{"formula": "V(PO4)(OH)", "sg": "No. 2", "xc": "r2SCAN+U", "ΔHf [eV atom⁻¹]": -2.23}
{"formula": "MnPd3Al4", "sg": "No. 123", "xc": "r²SCAN", "largest spin magnetic moment in an atom-centered sphere [μB]": 3.29}
{"formula": "Sc2VPt9", "sg": "No. 123", "xc": "r²SCAN", "calculated band gap including spin-orbit coupling [eV]": 0.00}
{"formula": "Co3S4", "sg": "No. 12", "xc": "r²SCAN", "electron occupation of the 3d subshell per cobalt atom": 7.6, "occupied Co 3d band center relative to the valence band maximum [eV]": -2.42, "electron occupation of the 3p subshell per sulfur atom": 4.6, "occupied S 3p band center relative to the valence band maximum [eV]": -4.34}
{"formula": "Cs2NaTl3Cl6", "sg": "C2/m", "xc": "r2SCAN+SOC", "energy separation of the spin-split valence bands [meV]": 0.00, "k-linear spin-splitting coefficient of the valence band [eV Å]": 0.00, "energy separation of the spin-split conduction bands [meV]": 0.00, "CB spin-splitting coefficient α [eV Å]": 0.00}
{"formula": "RbMnBr3", "sg": "P63cm", "xc": "r2SCAN+U+rVV10", "Curie-Weiss temperature θCW [K]": -98}
{"formula": "C10H10Br4I2N2O2U", "sg": "No. 2", "xc": "r2SCAN+rVV10", "energy above the ground-state hull [meV atom⁻¹]": 202, "cohesion energy [eV atom⁻¹]": 4.66, "D_calc [g/cm^3]": 3.37, "ΔHf (incl. SOC) [eV atom⁻¹]": -0.449}
{"formula": "WMo3Te2Se2S4", "sg": "No. 156", "xc": "r2SCAN+rVV10", "imaginary dielectric function ε2 (interband only) at 0.5 eV": 0.02, "imaginary dielectric function ε2 (interband only) at 0.75 eV": 0.07, "imaginary dielectric function ε2 (interband only) at 1 eV": 1.5, "imaginary dielectric function ε2 (interband only) at 1.25 eV": 3.0, "imaginary dielectric function ε2 (interband only) at 1.5 eV": 4.4, "imaginary dielectric function ε2 (interband only) at 2 eV": 8.5}